PET-OMat-S (machine-learned potential) predicts that ScZrCoZn (P4mm, No. 99) (+4.5% [001]/[100] shear strain) has a lowest zone-centre optic mode frequency (negative when imaginary) of 113.5 1/cm.

SevenNet-l3i5 (machine-learned potential) gives NiSn (Cmcm) a lowest zone-centre optic mode frequency (negative when imaginary) of 92.15 1/cm.

r²SCAN gives InGa₃N₄ (R3m, No. 160) (+2.25% [11̄00]/[112̄0] shear strain) a lowest zone-centre optic mode frequency (negative when imaginary) of 75.84 1/cm.

PBEsol predicts that Pb2SnS2Te (P-3m1) (at 6 GPa) has a lowest zone-centre optic mode frequency (negative when imaginary) of 61.68 1/cm.

PBEsol gives β-silver tetraiodocadmate (I4̄2m, No. 121) ((100) plane strained biaxially by +2.4%, remaining dimensions unchanged) a lowest zone-centre optic mode frequency (negative when imaginary) of 30.24 1/cm, an average high-frequency dielectric constant of 4.865 and an isotropically averaged refractive index n(λ → ∞) of 2.206.

HSE06 predicts that InB3N3P (R3m) has a lowest zone-centre optic mode frequency (negative when imaginary) of 101.6 1/cm.

PET-OMat-S (machine-learned potential) predicts that CaPtSiGe₂ (I4mm, No. 107) (under biaxial strain of +1.2% in the (110) plane) has a lowest zone-centre optic mode frequency (negative when imaginary) of 74.44 1/cm.

PBEsol predicts that CsBaN₃O₆ (R3, No. 146) (constrained to the CsCaN₃O₆ lattice) has a lowest zone-centre optic mode frequency (negative when imaginary) of 50.95 1/cm, an average high-frequency dielectric constant of 3.061, an isotropically averaged refractive index n(λ → ∞) of 1.750 and a birefringence (ne − no) of 0.076.

optB88-vdW gives Sr2PtAl (R3m) (+2% uniaxial strain along [11-20]) a lowest zone-centre optic mode frequency (negative when imaginary) of 68.96 1/cm.

SOGGA11 predicts that CsRbNa₂S₂ (P4mm, No. 99) has a lowest zone-centre optic mode frequency (negative when imaginary) of 25.00 1/cm, an average high-frequency dielectric constant of 3.672, an isotropically averaged refractive index n(λ → ∞) of 1.916 and a birefringence (ne − no) of -0.136.

HSE06 gives CaPt₃Ga₄ (P4/mmm, No. 123) a lowest zone-centre optic mode frequency (negative when imaginary) of 58.54 1/cm.

PBEsol gives Al2SSe2 (Cc) (+2% biaxial strain in the (010) plane) a lowest zone-centre optic mode frequency (negative when imaginary) of 65.24 1/cm, an average high-frequency dielectric constant of 5.689 and an isotropically averaged refractive index n(λ → ∞) of 2.385.

r²SCAN predicts that Pb5S4Se (C2/m) has a lowest zone-centre optic mode frequency (negative when imaginary) of 29.46 1/cm.

PBEsol gives Pb₅SnTe₆ (C2/m, No. 12) a lowest zone-centre optic mode frequency (negative when imaginary) of 34.69 1/cm.

PBEsol predicts that NiPt (R3̄m, No. 166) (under biaxial strain of +1.5% in the (101̄0) plane) has a lowest zone-centre optic mode frequency (negative when imaginary) of 126.9 1/cm.

HSE06 predicts that Sc₂AgAl (P4/mmm, No. 123) has a lowest zone-centre optic mode frequency (negative when imaginary) of 115.3 1/cm.

r²SCAN predicts that HgCd₄SeTe₄ (R3m, No. 160) (under biaxial strain of +1.5% in the (0001) plane) has a lowest zone-centre optic mode frequency (negative when imaginary) of 18.18 1/cm.

HSE03 gives Co₂NiAl (P4/mmm, No. 123) (uniaxially strained by -1% along [110]) a lowest zone-centre optic mode frequency (negative when imaginary) of 173.6 1/cm.

r²SCAN predicts that SbGaF6 (R-3) has a lowest zone-centre optic mode frequency (negative when imaginary) of 116.6 1/cm.

r2SCAN+D3(BJ) gives NS₂O (P1̄, No. 2) (P = 8 GPa) a lowest zone-centre optic mode frequency (negative when imaginary) of 42.26 1/cm.

r²SCAN gives Tl₂BaSn₂Te₄ (C2/m, No. 12) (uniaxially strained by -3% along [010]) a lowest zone-centre optic mode frequency (negative when imaginary) of 21.19 1/cm.

rVV10 predicts that Ga₃TeSe₂ (Cm, No. 8) (under biaxial strain of -1% in the (001) plane) has a lowest zone-centre optic mode frequency (negative when imaginary) of 45.36 1/cm.

PBEsol gives TiGeO4 (I-4m2) a lowest zone-centre optic mode frequency (negative when imaginary) of 187.3 1/cm, an average high-frequency dielectric constant of 5.338, an isotropically averaged refractive index n(λ → ∞) of 2.310 and a birefringence (ne − no) of 0.017.

PBEsol predicts that CoRu3Ni4 (P4/mmm) (on the lattice of CoPt3Ni4) has a lowest zone-centre optic mode frequency (negative when imaginary) of 83.17 1/cm.

vdW-DF predicts that MgTe (magnesium telluride) (R3̄m, No. 166) (uniaxially strained by -1% along [112̄0]) has a lowest zone-centre optic mode frequency (negative when imaginary) of 60.29 1/cm.

MACE-MPA-0 (machine-learned potential) predicts that Ga4AlP4Sb (Imm2) (-3% biaxial strain in the (001) plane, other dimensions held) has a lowest zone-centre optic mode frequency (negative when imaginary) of 62.37 1/cm.

r²SCAN predicts that GaAlO₃ (R3c, No. 161) has a lowest zone-centre optic mode frequency (negative when imaginary) of 196.0 1/cm, a direction-averaged lattice contribution to the thermal conductivity at 300 K of 17.27 W/m-K, a phonon thermal conductivity perpendicular to the c-axis at 300 K of 16.23 W/m-K, a c-axis κ_lat at 300 K of 19.34 W/m-K and an orientation-averaged phonon thermal conductivity at 300 K for isotopically pure material of 17.40 W/m-K.

r²SCAN predicts that Ba2Ag2S2Se (C2/m) (+3% biaxial strain in the (001) plane, other dimensions held) has a lowest zone-centre optic mode frequency (negative when imaginary) of 39.28 1/cm.

r²SCAN predicts that CsGaSe2 (C2/c) (at 2 GPa) has a lowest zone-centre optic mode frequency (negative when imaginary) of 35.43 1/cm, an average high-frequency dielectric constant of 4.422 and an isotropically averaged refractive index n(λ → ∞) of 2.103.

r²SCAN gives MgTiIrIn (F4̄3m, No. 216) a lowest zone-centre optic mode frequency (negative when imaginary) of 140.6 1/cm.

r²SCAN gives AlTaO₄ (aluminum orthotantalate) (F4̄3m, No. 216) (constrained to the AlVO₄ lattice) a lowest zone-centre optic mode frequency (negative when imaginary) of -217.1 1/cm.

SevenNet-0 (machine-learned potential) predicts that LaCr₂Si₂C (P4/mmm, No. 123) (under uniaxial strain of +1% in the [001] direction, other dimensions fixed) has a lowest zone-centre optic mode frequency (negative when imaginary) of 100.8 1/cm.